{"compound": "Rb2Ga2As2O", "space_group": "C2/m", "method": "LAK", "atomic volume [Å^3/atom]": 25}